Formula; Space group; Functional; net magnetization [Bohr magnetons per atom]
Ti2SiO6; P-1; r²SCAN; 0.0